Formula  Space group  Functional  Result
Ca₅Au₃  P6₃/mcm, no. 193  r²SCAN  total DOS at the Fermi energy calculated with SOC 0.62 per eV per atom
La8CoAu2  C2/m  r²SCAN  total DOS at the Fermi energy calculated with SOC 0.92 per eV per atom
MnCo4Sn6  Cm  r²SCAN  total DOS at the Fermi energy calculated with SOC 0.44 per eV per atom
ZrCo4Sn6  I-42m  r²SCAN  total DOS at the Fermi energy calculated with SOC 0.50 per eV per atom
La₄RhPt₃  Pmm2, no. 25  r²SCAN  total DOS at the Fermi energy calculated with SOC 0.65 per eV per atom; binding energy per atom relative to free atoms (SOC included) 5.64 eV/atom
ScHfMn₄  F4̄3m, no. 216  r²SCAN  total DOS at the Fermi energy calculated with SOC 0.63 per eV per atom; binding energy per atom relative to free atoms (SOC included) 3.95 eV/atom
Y8IrIn2  C2/m  r²SCAN  total DOS at the Fermi energy calculated with SOC 0.76 per eV per atom
Na₂Mg₂IO₆  C2/m, no. 12  r²SCAN  total DOS at the Fermi energy calculated with SOC 0.03 per eV per atom